Relaxed structures from a DFT study of Ge on Al's site at the Sb core of the 90° Shockley partial in AlSb (F-43m)

They can include metastable forms and reference structures, such as a clean host or a free molecule. Learned potentials proposed many of the starting structures, and made any amorphous part.

The defect in the dipole's cell (Al287GeSb288, charge -2, net moment 1 μB), relaxed in r2SCAN:
576
Lattice="21.3824 -21.4636 0.0156 23.9224 21.4636 -0.0279 0 0 17.4789" pbc="T T T"
Sb 22.243 -18.337 0.016
Al 24.739 -17.433 0.021
Sb 24.63 -14.754 0.016
Sb 17.064 -14.749 0.009
Al 19.59 -13.853 0.015
Al 27.116 -13.815 0.013
Sb 11.951 -11.191 0.016
Sb 19.561 -11.17 0.014
Sb 27.084 -11.151 0.015
Al 22.088 -10.277 0.016
Al 29.593 -10.278 0.005
Sb 22.133 -7.6 0.018
Sb 29.612 -7.616 0.026
Al 9.37 -6.672 0.018
Al 17.09 -6.694 0.01
Al 24.658 -6.692 0.018
Al 32.106 -6.724 0.04
Sb 32.174 -4.078 0.045
Sb 9.276 -3.991 0.022
Sb 17.221 -4.016 0.009
Sb 24.775 -4.02 0.027
Al 4.177 -3.12 0.014
Al 19.789 -3.129 0.019
Al 27.299 -3.099 0.028
Sb 20.162 -0.468 0.018
Sb 27.642 -0.442 0.021
Al 1.251 0.456 0.036
Al 22.694 0.455 0.02
Sb 23.026 3.122 0.018
Sb 30.651 3.065 0.002
Sb 38.578 3.077 -0.004
Sb 15.63 3.264 0.005
Al 33.267 3.895 0.016
Al 25.57 4.027 0.021
Al 41.092 4.031 -0.015
Al 18.125 4.077 0.015
Sb 33.313 6.617 0.002
Sb 18.203 6.732 0.011
Sb 25.688 6.707 0.012
Al 20.704 7.616 0.007
Al 28.229 7.592 0.016
Al 35.855 7.554 -0.014
Sb 13.205 10.28 -0.015
Sb 20.726 10.284 0.002
Sb 28.264 10.277 0.004
Al 15.725 11.111 0.003
Al 23.231 11.187 -0.003
Al 30.799 11.169 0.006
Sb 15.689 13.76 0.015
Sb 23.189 13.861 -0.012
Sb 30.77 13.858 -0.006
Al 25.699 14.76 -0.011
Sb 25.587 17.435 -0.022
Al 34.698 -3.304 0.124
Sb 3.799 -0.452 0.102
Al 8.66 0.432 0.069
Al 15.087 0.675 0.333
Sb 35.158 -0.686 0.49
Al 12.726 0.665 1.415
Sb 37.787 -0.649 1.917
Sb 13.319 -3.894 2.027
Al 13.259 -6.602 2.122
Al 38.258 -3.271 2.149
Sb 11.934 3.175 2.067
Al 7.061 4.08 2.148
Al 9.468 7.638 2.131
Sb 18.481 -18.325 2.189
Al 20.99 -17.422 2.201
Sb 20.867 -14.747 2.198
Sb 28.36 -14.721 2.18
Al 15.742 -13.896 2.194
Al 23.379 -13.853 2.199
Sb 15.746 -11.19 2.19
Sb 23.342 -11.177 2.198
Sb 30.822 -11.174 2.18
Al 18.285 -10.282 2.201
Al 25.848 -10.265 2.204
Al 33.337 -10.342 2.192
Al 10.691 -10.243 2.205
Sb 33.33 -7.701 2.193
Sb 18.332 -7.592 2.21
Sb 25.884 -7.595 2.204
Sb 10.707 -7.525 2.199
Al 35.841 -6.884 2.244
Al 20.878 -6.703 2.206
Al 28.393 -6.69 2.208
Sb 5.495 -3.996 2.207
Sb 21.007 -4.023 2.22
Sb 28.505 -4.022 2.207
Al 15.964 -3.069 2.173
Al 23.553 -3.111 2.214
Al 31.024 -3.13 2.233
Al 8.02 -3.041 2.247
Sb 31.269 -0.456 2.18
Sb 23.879 -0.444 2.227
Al 19.036 0.438 2.235
Al 26.439 0.466 2.213
Al 42.818 0.473 2.16
Sb 34.519 3.034 2.245
Sb 4.603 3.117 2.188
Sb 19.294 3.111 2.2
Sb 26.825 3.13 2.206
Al 37.165 3.882 2.167
Al 21.805 4.024 2.206
Al 29.416 3.983 2.205
Al 14.378 4.158 2.157
Sb 37.125 6.608 2.168
Sb 21.925 6.701 2.195
Sb 29.5 6.679 2.197
Sb 14.444 6.803 2.186
Al 32.06 7.544 2.203
Al 16.963 7.605 2.193
Al 24.442 7.61 2.196
Sb 16.973 10.259 2.194
Sb 24.482 10.29 2.186
Sb 32.089 10.259 2.187
Al 19.469 11.164 2.185
Al 27.005 11.191 2.187
Sb 19.422 13.829 2.172
Sb 26.978 13.874 2.179
Al 21.917 14.741 2.171
Al 29.504 14.784 2.182
Sb 21.808 17.412 2.159
Al 24.294 18.327 2.162
Sb 23.953 21.001 2.177
Sb 35.826 -4.259 2.303
Sb 16.54 -0.448 2.268
Al 5.11 0.461 2.263
Sb 7.711 -0.366 2.421
Al 33.79 0.438 2.445
Sb 12.768 -0.405 3.946
Al 38.914 0.431 4.189
Sb 14.505 -7.524 4.344
Al 12.162 -3.004 4.271
Sb 41.513 -0.459 4.273
Sb 15.544 3.119 4.324
Sb 38.55 3.097 4.335
Al 41.086 4.016 4.337
Al 10.732 4.122 4.277
Sb 10.717 6.778 4.302
Al 20.544 18.337 4.331
Sb 22.25 -18.334 4.385
Al 24.748 -17.431 4.39
Sb 17.059 -14.764 4.374
Sb 24.625 -14.759 4.384
Al 19.586 -13.864 4.38
Al 27.122 -13.857 4.379
Sb 11.956 -11.192 4.384
Sb 19.561 -11.182 4.381
Sb 27.076 -11.19 4.382
Al 22.086 -10.285 4.383
Al 29.577 -10.305 4.369
Al 14.482 -10.237 4.366
Sb 29.58 -7.653 4.383
Sb 22.131 -7.608 4.386
Al 32.09 -6.826 4.383
Al 17.07 -6.661 4.394
Al 24.65 -6.692 4.387
Al 9.452 -6.548 4.389
Sb 32.108 -4.195 4.4
Sb 39.477 -4.091 4.368
Sb 17.163 -3.972 4.407
Sb 24.784 -4.021 4.391
Sb 9.482 -3.814 4.397
Al 4.148 -3.133 4.381
Al 19.754 -3.112 4.401
Al 27.308 -3.106 4.395
Sb 3.782 -0.46 4.384
Sb 27.635 -0.444 4.405
Al 15.267 0.429 4.426
Al 1.254 0.461 4.369
Al 22.674 0.456 4.432
Sb 23.034 3.123 4.391
Sb 30.66 3.075 4.415
Sb 8.238 3.259 4.366
Al 18.053 4 4.375
Al 25.577 4.033 4.388
Sb 33.318 6.626 4.413
Sb 18.169 6.673 4.374
Sb 25.7 6.717 4.378
Al 13.21 7.649 4.372
Al 20.675 7.582 4.377
Al 28.242 7.609 4.375
Al 35.864 7.553 4.363
Sb 13.205 10.295 4.377
Sb 20.708 10.256 4.367
Sb 28.29 10.303 4.367
Al 15.73 11.106 4.387
Al 23.215 11.169 4.37
Al 30.829 11.216 4.364
Sb 15.712 13.747 4.405
Sb 23.172 13.845 4.359
Sb 30.838 13.926 4.358
Al 18.179 14.708 4.363
Al 25.682 14.746 4.359
Sb 25.566 17.421 4.35
Al 34.581 -3.314 4.458
Sb 20.124 -0.45 4.481
Al 30.196 0.402 4.454
Al 33.281 3.909 4.454
Al 8.826 0.669 4.705
Sb 34.244 -0.71 4.772
Al 11.183 0.656 5.792
Sb 11.908 3.172 6.443
Sb 15.765 -11.161 6.547
Sb 30.828 -11.177 6.548
Sb 13.31 -3.893 6.546
Al 38.223 -3.172 6.536
Sb 31.539 -0.557 6.536
Sb 37.969 -0.495 6.451
Al 42.759 0.453 6.485
Al 14.399 4.048 6.524
Sb 14.429 6.719 6.544
Sb 37.183 6.682 6.545
Al 9.476 7.628 6.502
Sb 19.428 13.811 6.542
Sb 26.966 13.854 6.541
Al 21.915 14.751 6.54
Al 29.49 14.755 6.538
Sb 21.804 17.428 6.522
Al 24.293 18.34 6.532
Sb 23.95 21.016 6.521
Sb 18.451 -18.338 6.557
Al 20.97 -17.438 6.567
Sb 20.855 -14.758 6.569
Sb 28.358 -14.715 6.579
Al 15.784 -13.854 6.56
Al 23.37 -13.864 6.57
Sb 23.332 -11.186 6.571
Al 18.302 -10.274 6.565
Al 25.839 -10.276 6.562
Al 33.334 -10.314 6.575
Al 10.693 -10.244 6.568
Sb 33.33 -7.67 6.588
Sb 18.349 -7.592 6.563
Sb 25.871 -7.606 6.573
Sb 10.706 -7.529 6.57
Al 35.842 -6.84 6.593
Al 20.891 -6.704 6.572
Al 28.381 -6.711 6.562
Al 13.256 -6.602 6.55
Sb 35.813 -4.203 6.616
Sb 28.481 -4.051 6.581
Sb 5.469 -4.032 6.556
Sb 21.022 -4.03 6.57
Al 7.981 -3.067 6.562
Al 23.567 -3.117 6.578
Al 30.981 -3.145 6.559
Al 15.921 -3.037 6.615
Sb 23.917 -0.454 6.592
Al 4.896 0.451 6.609
Al 26.446 0.471 6.588
Sb 4.597 3.128 6.564
Sb 19.265 3.105 6.569
Sb 26.817 3.137 6.577
Sb 34.719 3.052 6.624
Al 21.79 4.01 6.569
Al 29.391 4.016 6.577
Al 37.255 3.986 6.557
Al 7.064 4.088 6.578
Sb 21.918 6.691 6.562
Sb 29.49 6.704 6.567
Al 16.944 7.566 6.558
Al 24.439 7.597 6.563
Al 32.042 7.587 6.571
Sb 16.971 10.222 6.562
Sb 24.478 10.277 6.553
Sb 32.082 10.289 6.555
Al 19.466 11.145 6.552
Al 27.002 11.173 6.552
Sb 7.382 -0.445 6.66
Al 18.82 0.447 6.651
Sb 16.208 -0.364 6.787
Al 35.473 0.447 6.765
Sb 11.15 -0.431 8.303
Al 11.793 -3.032 8.632
Al 10.745 4.106 8.641
Al 27.114 -13.817 8.749
Sb 27.082 -11.154 8.749
Al 14.491 -10.27 8.738
Al 29.59 -10.281 8.727
Sb 14.538 -7.573 8.713
Sb 29.608 -7.619 8.743
Sb 39.476 -4.108 8.702
Sb 17.224 -4.015 8.749
Sb 41.638 -0.466 8.712
Al 30.248 0.409 8.692
Al 39.101 0.409 8.663
Sb 8.302 3.124 8.731
Sb 30.667 3.083 8.744
Sb 38.571 3.071 8.734
Sb 15.63 3.264 8.742
Al 41.087 4.024 8.728
Sb 33.316 6.636 8.74
Sb 18.202 6.732 8.749
Sb 10.709 6.761 8.685
Al 13.21 7.621 8.729
Al 20.703 7.617 8.746
Al 35.862 7.559 8.731
Sb 13.202 10.281 8.739
Sb 20.725 10.285 8.74
Sb 28.265 10.276 8.743
Al 15.729 11.094 8.744
Al 23.23 11.189 8.736
Al 30.799 11.17 8.747
Sb 23.187 13.863 8.725
Sb 30.77 13.858 8.733
Al 18.175 14.696 8.72
Al 25.698 14.761 8.726
Sb 25.584 17.437 8.717
Al 20.547 18.321 8.712
Sb 22.239 -18.338 8.755
Al 24.736 -17.435 8.759
Sb 17.062 -14.754 8.75
Sb 24.627 -14.756 8.755
Al 19.589 -13.855 8.757
Sb 11.954 -11.186 8.757
Sb 19.561 -11.171 8.756
Al 22.088 -10.278 8.757
Sb 22.134 -7.599 8.766
Al 9.37 -6.672 8.758
Al 17.092 -6.693 8.751
Al 24.659 -6.692 8.765
Al 32.103 -6.729 8.756
Sb 32.171 -4.083 8.751
Sb 9.276 -3.991 8.762
Sb 24.78 -4.018 8.772
Al 34.69 -3.285 8.831
Al 4.175 -3.12 8.752
Al 19.793 -3.127 8.761
Al 27.305 -3.1 8.759
Sb 3.789 -0.452 8.837
Sb 20.168 -0.467 8.761
Sb 27.666 -0.442 8.759
Al 8.661 0.432 8.809
Al 1.238 0.453 8.767
Al 22.703 0.454 8.768
Sb 23.027 3.122 8.758
Al 33.28 3.921 8.765
Al 25.571 4.026 8.764
Al 18.125 4.077 8.755
Sb 25.689 6.706 8.753
Al 28.23 7.59 8.757
Sb 15.698 13.737 8.75
Sb 35.139 -0.672 9.149
Al 15.087 0.675 9.071
Al 12.725 0.663 10.154
Sb 37.783 -0.636 10.734
Sb 13.319 -3.894 10.766
Sb 11.934 3.174 10.807
Sb 18.477 -18.327 10.932
Al 20.986 -17.422 10.941
Sb 20.869 -14.746 10.939
Sb 28.358 -14.72 10.918
Al 15.741 -13.9 10.936
Al 23.381 -13.851 10.939
Sb 15.746 -11.192 10.931
Sb 23.347 -11.174 10.939
Sb 30.816 -11.179 10.909
Al 18.285 -10.282 10.943
Al 25.855 -10.264 10.939
Al 10.692 -10.244 10.947
Sb 33.327 -7.693 10.943
Sb 10.706 -7.526 10.939
Al 20.878 -6.7 10.95
Al 28.41 -6.673 10.915
Al 13.259 -6.602 10.861
Sb 5.494 -3.995 10.946
Al 38.245 -3.26 10.898
Al 15.964 -3.069 10.911
Al 31.03 -3.147 10.939
Al 42.809 0.47 10.902
Sb 4.602 3.118 10.927
Sb 19.294 3.112 10.939
Sb 26.83 3.128 10.947
Al 37.162 3.869 10.913
Al 21.805 4.024 10.945
Al 7.06 4.08 10.888
Al 14.38 4.151 10.898
Sb 37.126 6.599 10.911
Sb 21.926 6.701 10.933
Sb 29.503 6.677 10.938
Sb 14.45 6.794 10.928
Al 32.062 7.547 10.948
Al 9.469 7.63 10.869
Al 16.967 7.601 10.935
Al 24.443 7.61 10.935
Sb 16.979 10.255 10.936
Sb 24.483 10.291 10.924
Sb 32.089 10.261 10.928
Al 19.473 11.166 10.925
Al 27.006 11.192 10.925
Sb 19.428 13.833 10.913
Sb 26.978 13.875 10.916
Al 21.921 14.746 10.91
Al 29.504 14.784 10.92
Sb 21.803 17.415 10.898
Al 24.29 18.33 10.9
Sb 23.948 21.003 10.913
Al 33.326 -10.36 10.954
Sb 18.333 -7.591 10.952
Sb 25.902 -7.593 10.954
Al 35.866 -6.896 10.977
Sb 35.825 -4.29 10.991
Sb 21.012 -4.021 10.962
Sb 28.507 -4.012 10.951
Al 23.559 -3.107 10.957
Al 8.019 -3.041 10.986
Sb 31.297 -0.475 10.971
Sb 16.539 -0.449 11.005
Sb 23.901 -0.442 10.973
Al 19.034 0.439 10.974
Al 5.106 0.461 10.998
Al 26.472 0.46 10.967
Sb 34.514 3.038 10.979
Al 29.42 3.979 10.954
Al 33.799 0.433 11.113
Sb 7.708 -0.366 11.159
Sb 12.767 -0.406 12.684
Al 12.161 -3.004 13.01
Sb 41.55 -0.453 13.044
Al 38.947 0.398 12.966
Al 10.733 4.12 13.016
Sb 10.718 6.777 13.042
Sb 22.254 -18.328 13.124
Al 24.753 -17.423 13.129
Sb 17.059 -14.768 13.115
Sb 24.636 -14.746 13.124
Al 19.585 -13.864 13.121
Al 27.135 -13.842 13.119
Sb 11.956 -11.197 13.124
Sb 19.564 -11.182 13.121
Sb 27.094 -11.164 13.122
Al 22.09 -10.282 13.123
Al 29.612 -10.308 13.109
Al 14.48 -10.239 13.106
Sb 22.139 -7.605 13.126
Sb 29.602 -7.624 13.125
Sb 14.503 -7.526 13.083
Ge 32.115 -6.754 13.129
Al 17.066 -6.661 13.133
Al 24.659 -6.684 13.129
Al 9.451 -6.548 13.129
Sb 39.475 -4.081 13.114
Sb 17.161 -3.972 13.146
Sb 24.796 -4.014 13.134
Sb 9.481 -3.813 13.135
Al 4.147 -3.132 13.119
Al 19.752 -3.11 13.14
Al 27.321 -3.093 13.147
Sb 35.086 -0.704 13.069
Sb 3.783 -0.459 13.121
Al 1.257 0.465 13.103
Sb 15.547 3.113 13.063
Sb 23.035 3.124 13.129
Sb 38.546 3.072 13.081
Sb 8.238 3.26 13.105
Al 18.054 3.999 13.115
Al 25.579 4.032 13.128
Al 41.074 4.009 13.08
Sb 18.172 6.672 13.116
Sb 25.701 6.717 13.117
Al 35.864 7.546 13.104
Al 13.215 7.637 13.112
Al 20.678 7.581 13.116
Al 28.242 7.61 13.114
Sb 13.219 10.286 13.116
Sb 20.712 10.255 13.105
Sb 28.29 10.304 13.105
Al 15.742 11.107 13.129
Al 23.218 11.17 13.108
Al 30.829 11.216 13.105
Sb 15.726 13.749 13.144
Sb 23.177 13.846 13.097
Sb 30.837 13.926 13.098
Al 18.193 14.72 13.105
Al 25.685 14.748 13.098
Sb 25.565 17.422 13.087
Al 20.547 18.344 13.075
Sb 32.155 -4.095 13.166
Al 34.679 -3.281 13.158
Sb 20.124 -0.448 13.218
Sb 27.691 -0.439 13.161
Al 15.266 0.424 13.164
Al 22.675 0.457 13.167
Sb 30.664 3.069 13.16
Al 33.279 3.902 13.196
Sb 33.319 6.621 13.153
Al 30.281 0.385 13.284
Al 8.825 0.669 13.443
Al 11.182 0.656 14.53
Sb 37.937 -0.474 15.237
Al 42.799 0.459 15.232
Sb 11.909 3.171 15.183
Al 9.479 7.623 15.243
Sb 18.457 -18.335 15.297
Al 20.974 -17.433 15.307
Sb 20.862 -14.753 15.308
Sb 28.359 -14.711 15.32
Al 15.773 -13.867 15.297
Al 23.376 -13.857 15.31
Sb 15.76 -11.17 15.286
Sb 23.342 -11.178 15.309
Sb 30.827 -11.178 15.299
Al 18.298 -10.278 15.303
Al 25.851 -10.266 15.307
Al 33.33 -10.328 15.295
Al 10.692 -10.246 15.307
Sb 33.337 -7.658 15.322
Sb 18.345 -7.595 15.3
Sb 25.899 -7.594 15.305
Sb 10.704 -7.53 15.309
Al 35.866 -6.806 15.319
Al 20.886 -6.705 15.308
Al 28.409 -6.674 15.338
Al 13.254 -6.603 15.289
Sb 5.468 -4.031 15.294
Sb 21.02 -4.031 15.307
Sb 28.513 -4.019 15.33
Sb 13.308 -3.894 15.285
Al 7.98 -3.066 15.301
Al 23.564 -3.114 15.316
Al 38.24 -3.141 15.284
Sb 23.915 -0.452 15.325
Al 4.896 0.452 15.347
Al 26.445 0.468 15.32
Sb 4.598 3.13 15.303
Sb 19.265 3.104 15.308
Sb 26.817 3.136 15.315
Al 37.234 3.948 15.292
Al 14.402 4.04 15.262
Al 21.791 4.01 15.308
Al 29.392 4.018 15.317
Al 7.065 4.09 15.317
Sb 14.435 6.709 15.281
Sb 21.919 6.691 15.302
Sb 29.489 6.706 15.305
Sb 37.172 6.655 15.286
Al 16.946 7.568 15.299
Al 24.44 7.597 15.301
Al 32.043 7.581 15.312
Sb 16.975 10.226 15.308
Sb 24.478 10.277 15.292
Sb 32.082 10.285 15.296
Al 19.472 11.143 15.289
Al 27.002 11.174 15.291
Sb 19.438 13.807 15.277
Sb 26.967 13.854 15.281
Al 21.923 14.75 15.28
Al 29.491 14.756 15.278
Sb 21.809 17.425 15.261
Al 24.297 18.34 15.272
Sb 23.978 21.018 15.268
Sb 35.824 -4.176 15.365
Al 31.006 -3.061 15.365
Al 15.919 -3.038 15.354
Sb 31.706 -0.504 15.354
Sb 7.382 -0.444 15.399
Al 18.817 0.447 15.387
Sb 34.693 2.999 15.358
Sb 16.206 -0.365 15.526
Al 35.296 0.342 15.46
Sb 11.15 -0.43 17.043
Sb 39.485 -4.119 17.436
Al 11.792 -3.031 17.371
Sb 41.669 -0.469 17.448
Al 30.22 0.381 17.365
Al 39.153 0.429 17.384
Al 10.745 4.106 17.38
Sb 10.71 6.762 17.427
Al 18.178 14.689 17.45
Al 14.488 -10.273 17.475
Sb 14.536 -7.576 17.451
Sb 8.302 3.124 17.47
Al 13.212 7.621 17.455
Al 20.555 18.316 17.452
